- gaseous MnCp(CO)(N2), name: carbonyl(cyclopentadienyl)(dinitrogen)manganese: ωB97M-V without VV10//ωB97X-D3(BJ) (remark: not checked against measurements; a ground state's spin is unsure) isotropic static electronic polarizability 17.3 Å^3